With r²SCAN, we obtain for B on Ge's site next to S on Ge's site in diamond-cubic Ge [Fd-3m] (at the measured lattice, charge +1) (remark: such values missed their lab check; one k-point can split like atoms by about 0.3 eV) an initial-state Ge 2p binding-energy shift from the perfect crystal (mean over 3 atoms 2.8 Å from the defect's centre) of 0.09 eV, an initial-state Ge 2p binding-energy shift from the perfect crystal (mean over 3 atoms 3.3 Å from the defect's centre) of 0.89 eV, an initial-state Ge 2p binding-energy shift from the perfect crystal (mean over 5 atoms 4.0 Å from the defect's centre) of 0.19 eV, an initial-state Ge 2p binding-energy shift from the perfect crystal (mean over 5 atoms 4.2 Å from the defect's centre) of 0.27 eV and an initial-state Ge 2p binding-energy shift from the perfect crystal (mean over 3 atoms 4.9 Å from the defect's centre) of 0.12 eV.